tetragonal Ba2CaPbO (space group P4/mmm, #123) was studied in DFT (PBE), where its K0 equals 38 GPa. Within DFT (LDA), orthorhombic ordered In0.5Ga0.25Al0.25As (space group Pmm2, #25) is found to have a K0 of 67 GPa. Within DFT (PBE), cubic Li3Cd (space group Pm-3m, #221) is found to have a K0 of 22 GPa. Within MACE-MPA-0 (machine-learned potential), monoclinic Fe3Pt6Ni2Ag (space group C2/m, #12) is found to have a K0 of 212 GPa.